{"formula": "CaYIr", "case": "(110) film, about 7 Å thick, with Sr for the outermost Ca", "xc": "vdW-DF2", "theoretical E_gap [eV]": 0.0}
{"formula": "cobalt nickel antimonide (CoNi2Sb)", "sg": "No. 123", "xc": "r²SCAN", "heat of formation [eV per atom]": 0.0}
{"formula": "ScIrBi", "sg": "F-43m", "case": "(110) surface, 4.5 Å film", "xc": "vdW-DF3-opt1", "electronic density of states near the Fermi level (within about 0.2 eV) [states/eV per atom]": 1.049}
{"formula": "rubidium magnesium antimonide (RbMg4Sb3)", "sg": "No. 166", "case": "neutral antimony monovacancy (4-fold site), 32-atom cell", "xc": "r²SCAN", "theoretical max. energy gap near EF [eV]": 1.054, "theoretical HOMO-LUMO gap [eV]": 0.000}
{"formula": "scandium indium nitride (ScIn2N3)", "sg": "No. 156", "case": "(11-20) surface, 5.2 Å film", "xc": "AM05", "E_vac − E_CBM [eV]": 3.5}
{"formula": "silver nickel gallium fluoride (Ag2NiGaF8)", "sg": "No. 65", "xc": "r²SCAN", "total magnetic moment per atom [μB per atom]": 0.1}
{"formula": "LiC2HO2", "sg": "No. 2", "case": "(010) surface, 9.4 Å film", "xc": "LDA", "remark": "doubtful: it includes the strain energy of another functional's geometry", "surface energy [J/m^2]": 0.3}
{"formula": "PbMn2Br6", "sg": "C2/m", "case": "sheet, 1 layer", "xc": "TASK", "remark": "doubtful", "effective mass of electrons [mₑ]": 2.62}
{"formula": "gold tin antimonide (AuSnSb)", "sg": "No. 61", "case": "(001) surface, 19.7 Å film", "xc": "rMS-RPBEl", "remark": "doubtful: it includes the strain energy of another functional's geometry", "surface energy [J/m^2]": 0.5}
{"formula": "LaYRh2Ge4", "sg": "C2/m", "case": "Sn substituting for Ge (site 2 of 3), 1 in 16", "xc": "r²SCAN", "electronic density of states near the Fermi level (within about 0.4 eV) [states/eV per atom]": 0.394}
{"formula": "ZrSnSSe3", "sg": "No. 31", "case": "atomically thin sheet, 1 layer", "xc": "HSE06+D3(BJ)", "theoretical E_gap [eV]": 0.5}
{"formula": "SrPdPO5", "sg": "No. 15", "case": "neutral oxygen monovacancy (site 3 of 3), 32-atom cell, from the pure elements", "xc": "LDA", "remark": "doubtful: it includes the strain energy of another functional's geometry", "formation energy E_f [eV]": 4.1}